| crystal | case | theory | remark | result |
|---|---|---|---|---|
| thermal ALD of Ni2Si on Ni-terminated δ-Ni2Si(100) (axes b < a < c) from Ni(iPr-dad)2, then SiCl4, then H2 | doses: 10 Pa for 2 s then 100 Pa for 10 s then 100 Pa for 10 s, with 5 s purges, iPr-dad: 1,4-diisopropyl-1,4-diazabutadiene | a mean-field microkinetic model on RPBE//rev-vdW-DF2 (worse than guessing on published processes) | this model missed its lab check; growth from the precursor alone may be false; the model has no sink for the precursor's carbon, so any that stays limits growth; no growth of Ni2Si; that may be false, as this functional puts deposition too far uphill | net Ni growth per cycle (100 °C) 0.00 atoms/nm²; net Si growth per cycle (100 °C) 0.00 atoms/nm²; net Ni growth per cycle (200 °C) 0.00 atoms/nm²; net Si growth per cycle (200 °C) 0.00 atoms/nm²; net Ni growth per cycle (300 °C) 0.00 atoms/nm²; net Si growth per cycle (300 °C) 0.00 atoms/nm² |
| thermal ALD of NiSi on Ni/Si-terminated NiSi(111) from NiCp2, then SiH2Cl2 | doses: 10 Pa for 2 s then 100 Pa for 10 s, with 5 s purges | a mean-field microkinetic model on optB88-vdW//rev-vdW-DF2 (worse than guessing on published processes) | this model missed its lab check; the model has no sink for the precursor's carbon, so any that stays limits growth; some by-products' volatility is assumed; no growth of NiSi; that may be false, as this functional puts deposition too far uphill; not yet steady | net Ni growth per cycle (100 °C) 0.00 atoms/nm²; net Si growth per cycle (100 °C) 0.0058 atoms/nm² |
| thermal ALD cycle Ni(CO)4 → purge → Si2Cl6 → purge → H2 → purge for NiSi2 on the Si-terminated (111) surface of NiSi2 | doses: 10 Pa for 2 s then 100 Pa for 10 s then 100 Pa for 10 s, with 5 s purges | a mean-field microkinetic model on rev-vdW-DF2 (worse than guessing on published processes) | this model missed its lab check; growth from the precursor alone may be false; the model has no sink for the precursor's carbon, so any that stays limits growth; saturation is unsure, as dense layers rebuild the surface; unlimited, CVD-like growth from an endless supply of gas, off the film's composition; not yet steady | net Ni growth per cycle (300 °C) 0.69 atoms/nm²; net Si growth per cycle (300 °C) 0.011 atoms/nm² |